Simulation summary

Q: What does HSE06 on r2SCAN geometries give for an In atom (bonded to 6 O; 3.22 Å from the defect) at an O vacancy (charge +2; the missing O was bonded to 2 In and 1 Ga; nearest metals Ga at 2.6 Å, In at 2.6 Å, In at 2.8 Å, In at 3.2 Å and In at 3.4 Å) in amorphous InGaO_x (In/Ga = 2/1) (remark: such values missed their lab check, which had only other elements; a learned potential made the glass; includes a lasting rearrangement of the glass; the sign means little, as η is near 1)?
A: The quadrupole coupling C_Q of ¹¹⁵In is -201 MHz.

Task: estimate the DFT-r2SCAN result for an In atom (bonded to 5 O; 3.14 Å from the defect) at interstitial H (charge -1; as a hydroxyl; nearest metals Zn at 2.4 Å, In at 2.8 Å, In at 2.9 Å, In at 3.0 Å and In at 3.1 Å) in amorphous InZnO_x (In/Zn = 2/1) (remark: such values missed their lab check, which had only other elements; a learned potential made the glass; metals trap two of the electrons, and in HSE06 such forms are almost never as stable as charge +1).
Answer: quadrupole coupling C_Q of ¹¹⁵In -255 MHz and field-gradient asymmetry η 0.80

Task: estimate the DFT-r2SCAN result for an In atom (bonded to 6 O at 2.10 to 2.31 Å) in amorphous oxide with a metal composition of In:Ga:Zn = 3:1:1 (sample 8, generated by quenching, no defect introduced) (remark: such values missed their lab check, which had only other elements; a learned potential made the glass).
Answer: quadrupole coupling C_Q of ¹¹⁵In -240 MHz and field-gradient asymmetry η 0.41

Q: What does LAK on r2SCAN geometries give for an In atom (bonded to 5 O; to 6 O without the defect; 3.10 Å from the defect) at interstitial H (charge -1; as a hydroxyl; nearest metals In at 2.5 Å, In at 2.7 Å, In at 2.8 Å, In at 2.9 Å and In at 2.9 Å) in amorphous In2O3 (remark: such values missed their lab check, which had only other elements; a learned potential made the glass; it may ionize in a larger cell; metals trap two of the electrons, and in HSE06 such forms are almost never as stable as charge +1; includes a lasting rearrangement of the glass)?
A: The quadrupole coupling C_Q of ¹¹⁵In is 214 MHz.

Task: estimate the HSE06 on r2SCAN geometries result for an In atom (bonded to 4 O at 2.03 to 2.11 Å) in amorphous In-Zn oxide (In:Zn = 5:1) (defect-free, quenched sample 6) (remark: such values missed their lab check, which had only other elements; a learned potential made the glass).
Answer: quadrupole coupling C_Q of ¹¹⁵In 216 MHz

Q: What does LAK on r2SCAN geometries give for an In atom (with a share of the trapped electrons; neighbours O at 2.04, 2.23, 2.25, 2.37 and 2.39 Å; nearest metal In at 2.87 Å; 1.96 Å from the defect) at an O vacancy (charge 0; the missing O was bonded to 3 In and 1 Ga; nearest metals In at 1.8 Å, In at 2.0 Å, Ga at 2.1 Å, In at 2.7 Å and Ga at 3.7 Å) in amorphous In-Ga oxide (In:Ga = 3:1) (remark: such values missed their lab check, which had only other elements; a learned potential made the glass; it may ionize in a larger cell)?
A: The quadrupole coupling C_Q of ¹¹⁵In is -298 MHz and the field-gradient asymmetry η is 0.50.